Within DFT (PBE), Ti at the Ta position (Ti$_{\mathrm{Ta}}$) in TaIrCo$_2$ in P4/mmm, No. 123 (with 25% titanium) is found to have a density of states within about 0.4 eV of the Fermi level of 0.886 states/eV per atom.
Within DFT (PBEsol), FeNiSi$_2$ in Pmn2$_1$, No. 31 (remark: without LO-TO splitting) is found to have a highest zone-center phonon frequency of 497 cm⁻¹.
Within DFT (r2SCAN), Si$_5$CGe$_4$(100) surface in Imm2, No. 44 (7.5 Å thick film) (remark: doubtful: it includes the strain energy of another functional's geometry) is found to have a surface energy of 1.2 J/m².
Within DFT (PBEsol), Al$_2$Au in I4/mcm, No. 140 is found to have a lattice constant a of 6.216 Å and a lattice constant c of 5.379 Å.
Within PW91, ordered Ga$_{0.5}$Al$_{0.5}$P(010) surface in Pmc2$_1$, No. 26 (20.0 Å thick film) is found to have an ionization potential of 5.5 eV.
LaSi2NbO8 in I-4m2 was studied in r2SCAN+rVV10, where its volume equals 12 Å³ per atom.
Within DFT (r2SCAN), NiAl$_2$(001) surface in Immm, No. 71 (8.0 Å thick film) is found to have a density of states within about 0.2 eV of the Fermi level of 0.493 states/eV per atom.
Within DFT (LDA), Br at the Se position (Br$_{\mathrm{Se}}$) in Sn$_3$SeTe$_2$ in P-3m1, No. 164 (1 out of 4) is found to have a substitution energy of 0.1 eV.
Within DFT (PBEsol), InGaBAs$_3$ in P3m1, No. 156 is found to have a density of states within about 0.4 eV of the Fermi level of 0.089 states/eV per atom.
Ag at the In position (Ag$_{\mathrm{In}}$) in L12 Pt$_3$In in Pm-3m, No. 221 (1 out of 8) was studied in DFT (PBEsol), where its substitution energy equals 1.9 eV.
Ba3SrIn2Ta2O12 in I4mm was studied in MACE-MPA-0 (machine-learned potential), where its volume equals 15 Å³ per atom.
Within DFT (PBE), PdNiSi$_2$ in P4mm, No. 99 is found to have a density of states within about 0.2 eV of the Fermi level of 0.286 states/eV per atom and a mean Fermi velocity of 6.403 10⁵ m/s.